Q: What does HSE06 hybrid DFT give for a vacancy–magnesium defect pair (V_N–Mg_B) in c-BN (charge -1, spin 1/2, about Cs symmetry, nucleus: B with 4 N at 1.56 Å, 2.46 Å from the atom with the most spin)?
A: The nuclear quadrupole coupling constant of ¹¹B is -0.09 MHz, the Voronoi atomic spin population ρ is 0.012 electrons, the s-projected spin magnetization within the atom's PAW sphere is 0.003 electrons and the site-projected net spin of p character (PAW sphere) is 0.007 electrons.